Relaxed structures from a DFT study of these cases:
- H2O adsorbed on a full inhibitor layer of butylphosphonic acid (bound by BuPO3H2 → PC4H10O3* + ½ H2; 4.8 per nm²) on bare Pt(111)
- the reaction C4H10O3P* + H2O → BuPO3H2 + OH* at a full inhibitor layer of butylphosphonic acid (bound by BuPO3H2 → PC4H10O3* + ½ H2; 4.8 per nm²) on bare Pt(111)

They can include metastable forms and reference structures, such as a clean host or a free molecule. Learned potentials proposed many of the starting structures, and made any amorphous part.

A slab (C28H71O22P7Pt100), relaxed in r2SCAN+rVV10 with the first 50 atoms held:
228
Lattice="13.878 0 0 -6.939 12.0187 0 0 0 30" pbc="T T F"
Pt 0 1.602 6
Pt 2.776 1.602 6
Pt 5.551 1.602 6
Pt 8.327 1.602 6
Pt 11.102 1.602 6
Pt -1.388 4.006 6
Pt 1.388 4.006 6
Pt 4.163 4.006 6
Pt 6.939 4.006 6
Pt 9.715 4.006 6
Pt -2.776 6.41 6
Pt 0 6.41 6
Pt 2.776 6.41 6
Pt 5.551 6.41 6
Pt 8.327 6.41 6
Pt -4.163 8.814 6
Pt -1.388 8.814 6
Pt 1.388 8.814 6
Pt 4.163 8.814 6
Pt 6.939 8.814 6
Pt -5.551 11.217 6
Pt -2.776 11.217 6
Pt 0 11.217 6
Pt 2.776 11.217 6
Pt 5.551 11.217 6
Pt 1.388 0.801 8.266
Pt 4.163 0.801 8.266
Pt 6.939 0.801 8.266
Pt 9.715 0.801 8.266
Pt 12.49 0.801 8.266
Pt 0 3.205 8.266
Pt 2.776 3.205 8.266
Pt 5.551 3.205 8.266
Pt 8.327 3.205 8.266
Pt 11.102 3.205 8.266
Pt -1.388 5.609 8.266
Pt 1.388 5.609 8.266
Pt 4.163 5.609 8.266
Pt 6.939 5.609 8.266
Pt 9.715 5.609 8.266
Pt -2.776 8.012 8.266
Pt 0 8.012 8.266
Pt 2.776 8.012 8.266
Pt 5.551 8.012 8.266
Pt 8.327 8.012 8.266
Pt -4.163 10.416 8.266
Pt -1.388 10.416 8.266
Pt 1.388 10.416 8.266
Pt 4.163 10.416 8.266
Pt 6.939 10.416 8.266
Pt 0 0.036 10.486
Pt 2.779 0.017 10.497
Pt 8.329 0.016 10.524
Pt -1.361 2.406 10.537
Pt 4.177 2.403 10.523
Pt 6.97 2.377 10.535
Pt 9.715 2.4 10.516
Pt -2.758 4.817 10.524
Pt 0.037 4.795 10.541
Pt 5.547 4.781 10.512
Pt 8.341 4.823 10.486
Pt -1.388 7.176 10.523
Pt 1.392 7.214 10.525
Pt 4.164 7.188 10.486
Pt 6.955 7.223 10.525
Pt -2.763 9.603 10.491
Pt 0.033 9.605 10.524
Pt 2.775 9.602 10.514
Pt 5.577 9.598 10.514
Pt 8.329 9.605 10.517
Pt 4.169 12.014 10.48
Pt 1.378 2.431 10.599
Pt 2.784 4.764 10.577
Pt -4.135 7.237 10.6
Pt -1.416 11.985 10.557
Pt -1.311 8.77 12.731
Pt 4.183 8.785 12.746
Pt -5.599 11.241 12.673
Pt 5.536 11.201 12.743
Pt 2.785 1.618 12.768
Pt 5.6 1.595 12.777
Pt 11.127 1.596 12.751
Pt -1.386 3.987 12.789
Pt 6.989 3.993 12.753
Pt 9.739 3.982 12.765
Pt 0.017 6.397 12.779
Pt 2.811 6.386 12.757
Pt 5.572 6.394 12.754
Pt 8.319 6.37 12.785
Pt -4.108 8.752 12.809
Pt -2.683 11.214 12.819
Pt 0.076 11.214 12.791
Pt 2.815 11.202 12.753
Pt 0.008 1.567 13.004
Pt 8.368 1.591 13.001
Pt 4.224 3.976 12.959
Pt -2.772 6.36 13.014
Pt 1.43 8.801 12.969
Pt 6.946 8.804 12.952
Pt 1.36 4.041 13.064
O -3.594 10.119 14.424
H -2.84 9.707 14.875
C 0.083 1.151 15.03
C 8.735 1.545 15.034
C 4.532 3.81 14.998
C 1.605 8.898 15.023
C 7.016 8.927 15.012
H 0.098 0.063 15.146
H 9.781 1.855 15.128
H 5.406 3.177 15.146
C 1.402 4.396 15.107
C -2.788 6.26 15.072
H 2.367 4.877 15.236
H 0.178 6.175 15.241
H 2.557 9.414 15.194
H 7.865 9.588 15.223
H 5.391 10.348 15.248
H 0.207 10.542 15.231
H 8.669 0.492 15.33
H 1.062 1.523 15.344
H -2.649 5.203 15.32
H 3.66 3.26 15.357
H 3.999 5.89 15.36
H -1.885 6.804 15.362
H -4.23 7.83 15.419
H 1.713 7.865 15.369
H 7.272 7.918 15.35
H -1.288 2.767 15.463
H 7.689 3.398 15.459
H 5.705 5.54 15.528
H 1.447 3.4 15.554
H 8.997 6.212 15.624
H 4.953 8.68 15.593
H 11.925 1.166 15.727
C 4.704 5.129 15.724
C 5.76 9.417 15.705
C 12.837 1.767 15.839
C 0.364 5.247 15.807
C 9.889 6.831 15.795
H -0.415 8.993 15.789
C 0.49 9.616 15.758
C 7.861 2.414 15.916
H -0.597 4.734 15.882
H 6.879 1.948 16.054
H 9.454 3.218 17.11
H 1.796 6.211 17.083
H 1.824 10.641 17.083
C 4.492 4.939 17.225
C 0.889 5.609 17.206
C 6.042 9.674 17.188
C 0.957 9.978 17.169
C -0.636 1.874 17.311
C 8.562 2.602 17.267
C -3.663 6.939 17.288
H 6.78 10.479 17.28
H 0.276 2.474 17.381
H 3.534 4.44 17.398
H -2.693 7.434 17.388
H 4.278 10.898 17.526
H -0.465 11.585 17.492
H 8.909 1.628 17.629
H 5.253 4.263 17.622
H -0.41 7.307 17.628
H -4.881 8.701 17.553
H 6.503 8.788 17.634
H -0.389 0.89 17.718
H 11.827 3.464 17.694
H 1.194 4.691 17.72
H 10.322 5.943 17.73
H 3.619 6.857 17.729
H 5.38 6.864 17.695
H 1.304 9.078 17.688
H 7.292 4.211 17.989
C 4.507 6.265 17.977
H 4.066 9.208 17.981
C 4.785 10.035 17.976
C -0.119 10.678 18
C -0.104 6.361 18.089
C 9.196 7.758 18.076
H 11.265 1.887 18.241
C 12.15 2.525 18.162
H -1.015 5.773 18.238
H 8.241 7.234 18.191
H -0.995 10.039 18.169
C 7.672 3.24 18.328
H 6.804 2.608 18.545
O 1.779 11.955 19.461
O 1.598 7.843 19.649
O -2.624 8.579 19.648
P 0.497 11.18 19.611
O 9.524 4.676 19.713
P 0.54 6.735 19.745
P -4.068 8.215 19.716
P 5.163 10.489 19.675
O 6.032 11.693 19.701
P -1.201 2.961 19.832
O 0.298 3.275 19.761
P 4.599 6.041 19.762
P 8.506 3.57 19.889
H 8.951 1.393 20.065
H 0.628 4.234 20.073
H 10.961 4.353 20.109
H 3.092 11.15 20.088
O 3.645 4.879 20.153
O 6.007 5.821 20.17
H 3.077 7.597 20.174
H -1.409 7.742 20.233
H 1.047 9.102 20.2
O -4.899 9.467 20.195
O 6.354 0.116 20.256
O 9.276 2.298 20.339
O -1.922 4.244 20.295
H 2.668 5.124 20.271
O 1.159 5.478 20.338
H 9.446 6.143 20.362
O 4.043 7.379 20.403
O 5.929 9.287 20.351
H 8.049 9.296 20.422
H 12.645 0.892 20.454
O 0.589 9.962 20.549
O 3.815 10.569 20.457
O -0.664 7.177 20.615
H 5.326 8.532 20.553
H 6.817 4.655 20.73
O 9.431 7.079 20.715
O 12.381 1.818 20.813
H -1.274 11.675 20.752
O 7.427 3.872 20.955
